DFT results

When Rh2Al2Si (P-3m1) is calculated with SCAN, the electronic density of states near the Fermi level (within about 0.2 eV) is 0.372 states/eV per atom.
We ran PBEsol+SOC on Ge2 Ta1 Zr3 (P$\bar{3}$m1) and found that its electronic density of states near the Fermi level (within about 0.2 eV) is 0.608 states/eV per atom.
When SrCaZrVO6 (F-43m) is calculated with r2SCAN meta-GGA, the electronic density of states near the Fermi level (within about 0.2 eV) is 0.322 states/eV per atom, the degree of spin polarisation around E$_{F}$ is 100 % and the maximum atom-resolved spin moment is 0.961 Bohr magnetons.
We ran HSE06 hybrid DFT on Al1 Ga3 N3 Sb1 (Pm) and found that its electronic density of states near the Fermi level (within about 0.2 eV) is 0.111 states/eV per atom.